crystal & space group & theory & result \\
\hline
Ca3MgHfSi3O12 & Ia-3 & r²SCAN & magnetic moment 0.0 μB per atom \\
ordered W1.5Mo0.5S7 & P3m1 & G0W0 with spin-orbit coupling & calculated VBM–CBM gap 1.5 eV \\
Ru3Zn (001) & C2/m & learned potential, on a structure that it relaxed and DFT didn't & adsorption energy of CO predicted by a machine-learned interatomic potential on its own optimized structure, with no DFT optimization -0.08 eV \\
Ti3SnC & Cmcm & r²SCAN & cell volume per atom 15 Å3/atom \\
CsPt2Si2 & Fmmm & r²SCAN & calculated density 7.52 g cm⁻³; energy above the convex hull of competing phases 66 meV atom⁻¹; cohesive energy 4.83 eV/atom; DOS at the Fermi level 0.23 per eV per atom \\
Sc2AlSiSe4 & P-3m1 & an optimally tuned hybrid (PBE-based, with a spin-orbit correction) & calculated optimally tuned hybrid-functional separation between the lowest direct gap and the fundamental gap 0.62 eV \\
calcium zinc oxysulfide (21-30) & P63mc & r²SCAN & γ_surf 0.8 J m⁻² \\
CsYO2 & P63/mmc & r2SCAN+rVV10 & calculated density 5.79 g cm⁻³; energy above the convex hull of competing phases -61 meV atom⁻¹; cohesive energy 5.68 eV/atom \\
Hf3Ta2Si3N (11-20) & P63/mcm & r²SCAN & WF 4.5 eV \\
Ca2GeSe4 & Pnma & HSE06 & calculated VBM–CBM gap 2.8 eV \\
AgSb2O6 & C2/m & HSE06 & calculated VBM–CBM gap 1.9 eV \\
Ag8MnIn7Te12Se3I & P1 & r2SCAN+rVV10 & calculated VBM–CBM gap 0.6 eV \\
LuCu & Cmcm & r²SCAN & magnetic moment 0.0 μB per atom \\
BaSrMg4Mn2Rh3Pd4 & Cm & r2SCAN+rVV10 & calculated density 6.45 g cm⁻³; cohesive energy 4.07 eV/atom; DOS at the Fermi level 0.45 per eV per atom \\
OsW11O36 & P4mm & HSE06 & cell volume per atom 14 Å3/atom \\
TaW2 (21-30) & P-3m1 & r²SCAN & WF 4.6 eV \\